First-principles data

With r2SCAN on r2SCAN+rVV10 geometries, we obtain for intact adsorbed HNMe2 on bare (101) surface of anatase TiO₂ (areal coverage of 0.86 per square nanometer) a change in the vacuum energy level from the adsorbate-free to the adsorbate-covered surface of -0.83 eV.
With r2SCAN on r2SCAN+rVV10 geometries, we obtain for the adsorbed product of the step O-SiH2(NHtBu)* + OH → O-SiH(NHtBu)(OH)* + H (earlier: SiH2(NHtBu)2 binds at O-H and loses NHtBu as tBuNH2) on (101) surface of α-cristobalite SiO₂ with a single-silanol density of 4.9 nm⁻² (areal coverage of 0.61 per square nanometer) (remark: the product may have lower forms) a change in the vacuum energy level from the adsorbate-free to the adsorbate-covered surface of -0.35 eV.
With r2SCAN on r2SCAN+rVV10 geometries, we obtain for intact adsorbed MeOH on hydroxylated m-HfO₂(1̄11) with 2.3 terminal OH, 2.3 bridging OH and 2.3 H₂O per nm² (areal coverage of 0.76 per square nanometer) a change in the vacuum energy level from the adsorbate-free to the adsorbate-covered surface of -0.42 eV.
Calculations on intact adsorbed NF3 on bare monoclinic ZrO2(-111) (coverage 0.75 per nm²) with r2SCAN on r2SCAN+rVV10 geometries (remark: at best metastable, as a reacted form is lower) yield a change in the vacuum energy level from the adsorbate-free to the adsorbate-covered surface of -0.16 eV.
With r2SCAN on r2SCAN+rVV10 geometries, we obtain for the adsorbed product of the step Ta(NMe2)5 → Ta(NMe2)4* + NMe2* on pristine p(2×2)-reconstructed Ge(100) with buckled dimers (areal coverage of 0.78 per square nanometer) (remark: the product may have lower forms) a change in the vacuum energy level from the adsorbate-free to the adsorbate-covered surface of -1.59 eV.
With r2SCAN on r2SCAN+rVV10 geometries, we obtain for the adsorbed product of the step AlMe3 → AlMe2* + Me* on clean GaAs(110) surface (areal coverage of 0.74 per square nanometer) (remark: the product may have lower forms) a change in the vacuum energy level from the adsorbate-free to the adsorbate-covered surface of -0.18 eV.